Simulation summary

Calculations on a surface Mo atom (bonded to H, O and 10 Mo, and to S of the adsorbate; 1.1 Å below the adsorbate-free surface's top heavy atom) beside reacted HexSH (split into C6H13S (on Mo) and H (on Mo)) on (110) surface of molybdenum with a 2×1 superstructure of oxygen in threefold hollows at half-monolayer coverage (coverage 0.89 per nm²) with r2SCAN+rVV10 (remark: other products may be lower) yield a Mo-H bond distance of 1.85 Å, a Mo-O bond distance of 2.12 Å, a Mo-Mo bond length (min) of 2.65 Å, a longest Mo–Mo bond of 3.25 Å and an interatomic distance of the Mo-S bond (substrate to adsorbate) of 2.45 Å.
Calculations on the reaction Si-O + HBr → Si-Br + H-O of one molecule with one Si-O bond in amorphous Si2N2O (at one 1.63 Å bond picked for a low transition state and for a low product, with the attacked Si bonded to 3 O and 1 N, and the leaving O to 2 Si at an angle of 120° to the bond) with transition-state theory on r2SCAN+rVV10 (remark: not checked against measurements; a learned potential made the glass; rough, as the saddle's unstable mode wasn't resolved; the attacked bond doesn't fully break; no tunnelling or back reaction) yield a decadic logarithm of the kinetic prefactor in s⁻¹ with the zero-point vibrational term at 25 °C of 12.2, a log10 of the first-order rate constant in s⁻¹ at 400 °C for a molecule adjacent to the bond of 10.3, a log10 of the number of reactions per bond per second at 400 °C when equilibrated with the gas at 1 bar of 0.6, a decadic logarithm of the kinetic prefactor in s⁻¹ with the zero-point vibrational term at 400 °C of 12.0, a log10 of the first-order rate constant in s⁻¹ at 900 °C for a molecule adjacent to the bond of 11.0 and a log10 of the number of reactions per bond per second at 900 °C when equilibrated with the gas at 1 bar of 2.4.
Calculations on the unimolecular gas-phase decomposition of FeBr(CO) to FeBr + CO with PBE0-D3(BJ)//ωB97X-D3(BJ) (remark: not checked against measurements; a ground state's spin is unsure) yield a bond cleavage energy at 0 K of 1.74 eV.
With a collision-limit estimate on PBE0-D3(BJ), we obtain for the gas-phase reaction SiH(NMe2)3 → Si(NMe2)3 + H (remark: not checked against measurements) a maximum possible log10 k∞ at 200 °C, k∞ in s⁻¹ of -23.8, a maximum possible log10 k∞ at 300 °C, k∞ in s⁻¹ of -16.6 and a maximum possible log10 k∞ at 400 °C, k∞ in s⁻¹ of -11.6.
With B2GP-PLYP-D3(BJ)//ωB97X-D3(BJ), we obtain for gaseous Si(NEt2)2 (name: bis(diethylamido)silicon) (remark: not checked against measurements) a vertical ionization energy of 7.40 eV and an adiabatic ionisation energy of 7.04 eV.
Calculations on an In atom (bonded to 6 O; 3.27 Å from the defect) at interstitial H (charge -1; as a hydroxyl; nearest metals In at 2.7 Å, In at 2.7 Å, In at 3.0 Å, In at 3.3 Å and In at 3.5 Å) in amorphous indium gallium zinc oxide with an atomic ratio of In:Ga:Zn = 3:1:1 with DFT (r2SCAN) (remark: such values missed their lab check, which had only other elements; a learned potential made the glass; it may ionize in a larger cell; metals trap two of the electrons, and in HSE06 such forms are almost never as stable as charge +1) yield a ¹¹⁵In quadrupolar coupling constant C_Q of 196 MHz and an EFG asymmetry parameter η of 0.82.
Calculations on WCl5 adsorbed on a full inhibitor layer of aniline (bound by aniline → C6H6N* + ½ H2; 2.0 per nm²) on clean tungsten (110) surface (1.48 nm² cell) with transition-state theory on r2SCAN+rVV10 (remark: not checked against measurements; the inhibitors move aside, over an unknown barrier; with estimated vibrations) yield an Arrhenius E$_{a}$ for molecular desorption at 400 °C of 4.49 eV, a log10(ν$_{des}$ / s⁻¹) for desorption of the intact molecule at 400 °C of 17.6, a log10(k$_{des}$/s⁻¹) for molecular desorption at 250 °C of -25.7, a log10(k$_{des}$/s⁻¹) for molecular desorption at 400 °C of -16.0 and a log10(k$_{des}$/s⁻¹) for molecular desorption at 550 °C of -9.9.
With ωB97X-D3(BJ), we obtain for the gas-phase addition pathway from WO$_{2}$Cl$_{2}$ + CH$_{4}$ to W(CH$_{3}$O)(OH)Cl$_{2}$ a W Hirshfeld charge (product) of 0.61 e and a C Hirshfeld charge (product) of -0.02 e.
With B2GP-PLYP-D3(BJ)//ωB97X-D3(BJ), we obtain for the gas-phase EI fragmentation pathway RuH$_{2}$F + e⁻ → RuHF + H⁺ + 2e⁻ (remark: not checked against measurements; a species has a lower, rearranged form; a ground state's spin is unsure) a thermodynamic energy threshold E$_{thr}$ at 0 K of 15.84 eV.
With r2SCAN with HSE06 band edges, we obtain for Ru$_{i}$ in AlN (with the pure elements as reservoirs) (remark: a lower state may be missing; an unsure finite-size correction; not checked against measurements) an E$_{form}$ (E$_{F}$ at midgap) of 7.87 eV and an equilibrium charge state for a mid-gap Fermi level of 2 e.
With DFT (r2SCAN), we obtain for a Zn atom (bonded to 4 O; 3.85 Å from the defect) at interstitial H (charge +1; as a hydroxyl; nearest metals Zn at 2.3 Å, Ga at 2.5 Å, Zn at 2.6 Å, Ga at 2.7 Å and Zn at 3.4 Å) in amorphous InGaZnO$_{4}$ (a-InGaZnO$_{4}$) (remark: not checked against measurements; a learned potential made the glass; without the cell's charged background, about 0.2 eV higher per unit of positive charge; with the core hole its sign may differ) an initial-state Zn 1s core-level shift (CLS) from the mean Zn binding energy in the defect-free film of -0.07 eV and an initial-state contribution to the Zn 1s binding energy shift, referenced to the same atom with no defect present of 0.04 eV.
With r2SCAN-D4//ωB97X-D3(BJ), we obtain for the gas-phase dissociative ionization e⁻ + BH2(NMe3) → BH(NMe3)⁺ + H + 2 e⁻ (remark: not checked against measurements) a thermodynamic energy threshold E$_{thr}$ at 0 K of 9.79 eV.
With PBE0-D3(BJ)/SMD//B3LYP-D4, we obtain for the aqueous Ge(OH)$_{3}$-OGeH$_{3}$ + OH⁻ reaction (Ge–O cleavage, GeO$_{2}$ cluster model) (3 further explicit waters, etchant at 1 mol/L, associative path) (remark: this method missed its lab check; the change with temperature is unreliable) a log10 of the pseudo-first-order Eyring rate constant per bond in s⁻¹ at 80 °C and 1 mol/L etchant of 6.5.
With DFT (r2SCAN), we obtain for B$_{Hf}$ in ferroelectric orthorhombic HfO$_{2}$ a B–O nearest-neighbour bond length for charge +3 of 1.41 Å, an off-center displacement of B (charge state +3) of 1.12 Å, a B–O nearest-neighbour bond length for charge +2 of 1.45 Å, an off-center displacement of B (charge state +2) of 1.06 Å, a B–O nearest-neighbour bond length for charge 0 of 1.37 Å and an off-center displacement of B (charge state 0) of 1.25 Å.
With HSE06 (relaxed in HSE06), we obtain for O-site vacancy in amorphous quaternary In–Ga–Zn–O, In:Ga:Zn = 1:3:2 (168-atom sample no. 8, Fermi level at the conduction band minimum, against ½O2) (remark: a learned potential made the glass; not checked against measurements) a formation energy of the most stable site plus percolation barrier for migration, charge +2 of 4.41 eV.
Calculations on a pair of neutral Ru and Re atoms in vacuum (lowest electronic state found) with scalar-relativistic r2SCAN yield an energy gap between the two lowest electronic configurations found at 0.8 Å of 0.07 eV, an energy gap between the two lowest electronic configurations found at 0.9 Å of 0.01 eV, an energy gap between the two lowest electronic configurations found at 1 Å of 0.28 eV, an energy gap between the two lowest electronic configurations found at 1.1 Å of 0.01 eV, an energy gap between the two lowest electronic configurations found at 1.2 Å of 0.41 eV and an energy gap between the two lowest electronic configurations found at 1.3 Å of 0.70 eV.
With ωB97M-V//ωB97X-D3(BJ), we obtain for the gas-phase dissociation ZrCp(OH)⁺ → ZrCp⁺ + OH (remark: not checked against measurements) an E$_{diss}$ at 0 K of 5.38 eV.
Calculations on atomic F adsorbed on TiN(111), with a full layer of O in the places of the next N (coverage 1.08 per nm²) with RPBE (remark: an idealized termination; a bond of the surface opens) yield a shortest F-Ti bond length between adsorbate and surface of 1.78 Å.
With PBEsol (partly with r2SCAN force constants) + T-matrix and Boltzmann transport, we obtain for Na$_{i}$ in zinc-blende BP (F-43m, cubic) (charge +1, no free-carrier scattering, 1e20 defects/cm³) (remark: the same calculation in r2SCAN missed its lab check on dopants that give free carriers) an avg. phonon-defect relaxation rate 1/τ$_{def}$ (f = 1.5 THz) of 0.058 ns⁻¹, an avg. phonon-defect relaxation rate 1/τ$_{def}$ (f = 2 THz) of 0.19 ns⁻¹, an avg. phonon-defect relaxation rate 1/τ$_{def}$ (f = 3 THz) of 1.1 ns⁻¹, an avg. phonon-defect relaxation rate 1/τ$_{def}$ (f = 4 THz) of 4.0 ns⁻¹, an avg. phonon-defect relaxation rate 1/τ$_{def}$ (f = 6 THz) of 39 ns⁻¹ and an avg. phonon-defect relaxation rate 1/τ$_{def}$ (f = 8 THz) of 100 ns⁻¹.
With DFT (PBEsol), we obtain for the (5 5 -2) face of Ta (Im-3m, cubic) (unreconstructed, vicinal to (110)) (remark: not checked against measurements) a surface energy σ of 2.87 J m⁻².
With hybrid DFT (HSE06), we obtain for Si$_{i}$ in 4H-SiC (P6$_{3}$mc, hexagonal) (in its lowest form at each charge) (remark: not checked against measurements) a relaxation volume in charge state +2 with the Fermi level at the valence band maximum of 11.4 Å3, a defect relaxation volume in charge state +2 at E$_{F}$ = E$_{CBM}$ of 12.2 Å3, a dΔE_f/dε for (001) in-plane biaxial strain (positive in tension), q = +2, ε$_{F}$ = 0 at the VBM of -287 meV/% and a ∂E$_{form}$/∂ε for [100] uniaxial loading with free lateral relaxation, tensile strain positive, charge +2, Fermi energy at the VBM of -114 meV/%.
With rev-vdW-DF2//r2SCAN+rVV10, we obtain for the reaction O-H* + SiH2(NEt2)2 → O-SiH2(NEt2)* + HNEt2 (SiH2(NEt2)2 = bis(diethylamino)silane) on amorphous SiO$_{2}$ surface bearing 4.1 OH groups per nm² (1.45 nm² cell) (remark: not checked against measurements; one patch of a glass that a learned potential made; the reference surface relaxed to a lower form; the slab has a lower form) a reaction energy from the separated reactants to the adsorbed products of -1.27 eV, a net reaction energy with reactants and products at infinite separation of -0.85 eV and a reaction energy for desorption of the gaseous product of 0.42 eV.
Calculations on the gas-phase dissociation NEtMe2 → (CH3)2NCHCH3 + H (parent molecule: ethyldimethylamine) with B2GP-PLYP-D3(BJ)//ωB97X-D3(BJ) (remark: not checked against measurements) yield a bond cleavage energy at 0 K of 3.78 eV.
Calculations on the band of the Si-H stretch of SiH bonded to four Si (one mode per cell) at the reacting site after the step SnH4(g) → SnH3* + H* (at an adatom and the nearest rest atom (bare Si and bare Si)) on clean Si(111)-2×2 with adatoms (1.5 nm² cell) with r2SCAN+rVV10 (remark: not checked against measurements; this method's intensities are noisy on Si and Ge, and weak ones by twofold or more; the product may have lower forms) yield an absolute IR intensity A per cell (E-field perpendicular to the surface) of 49 km/mol.
Calculations on an H on metal at an O vacancy holding one H (charge +1) in amorphous In-Zn oxide (In:Zn = 5:1) with HSE06 on r2SCAN geometries (remark: such values missed their lab check, which had only other elements; a learned potential made the glass) yield a ²H C_Q magnitude (mean of 6 sites) of 0.052 MHz, a ²H C_Q magnitude (min. of 6 sites) of 0.040 MHz, a ²H C_Q magnitude (max. of 6 sites) of 0.081 MHz and a spread (1 s.d.) in the absolute value of the nuclear quadrupole coupling constant C_Q of ²H among 6 sites of 0.014 MHz.
Calculations on the substitutional-interstitial Ag-N pair (Ag on the Cu site) in Cu (Fm-3m, cubic) (108-site supercell, 2.20 Å apart, sharing 4 host neighbours, N beside 5 Cu) with DFT (r2SCAN) (remark: not checked against measurements) yield an E$_{bind}$ (> 0 attractive, < 0 repulsive) of -0.428 eV.
With rev-vdW-DF2, we obtain for Al(CH3CH(CH2)CH3)(iPr-amd) adsorbed on Al/Ni-terminated NiAl(110) (iPr-amd: N,N'-diisopropylacetamidinate) (remark: this method missed its lab check) a formation energy relative to Al(s), CH$_{4}$(g), NH$_{3}$(g) and H$_{2}$(g) of 6.43 eV.
With DFT (r2SCAN), we obtain for Mg on Si's site in beta-Si3N4 (P63/m) (charge -1, Cs symmetry, local vibrational mode: the highest of 3, mostly of atoms other than the defect's Mg) a fraction of the mode's kinetic energy on an N atom 1.92 Å from the defect's Mg (larger fraction of 2 such atoms) of 0.40 and a fraction of the mode's kinetic energy on an N atom 1.92 Å from the defect's Mg (smaller fraction of 2 such atoms) of 0.34.
Calculations on the reaction MoOCl4 → MoOCl3* + Cl* on disordered RuO$_{2}$ adlayer on Ru(0001) with surface OH coverage of 3.8 per nm² (model of native RuOx on Ru) (1.57 nm² cell) with RPBE//r2SCAN+rVV10 (remark: not checked against measurements; its electronic state is in doubt; one patch of a glass that a learned potential made) yield a ΔE$_{rxn}$ (separated reactants → adsorbed products, surface annealed) of 0.13 eV.
With B2GP-PLYP-D3(BJ)//ωB97X-D3(BJ), we obtain for the gas-phase EI fragmentation pathway CH$_{3}$CF$_{2}$CH$_{3}$ + e⁻ → CH$_{3}$CF$_{2}$CH$_{2}$ + H⁺ + 2e⁻ (parent molecule: 2,2-difluoropropane) (remark: this method's mean absolute error is over its lab check's limit) a thermodynamic energy threshold E$_{thr}$ at 0 K of 17.93 eV.
With hybrid DFT (HSE06), we obtain for Ru$_{i}$ in rutile TiO$_{2}$ (remark: a lower state may be missing; a further charge may be stable; this method missed its lab check) a highest stable charge state of 6 e and a lowest stable charge state of 0.00 e.
With RPBE//rev-vdW-DF2, we obtain for the surface reaction CCHCHCCHO(ads) + O(ads) → CCHCHCCO(ads) + OH(ads) on Rh(211) (remark: not checked against measurements) a reaction energy with each species adsorbed separately of -0.28 eV.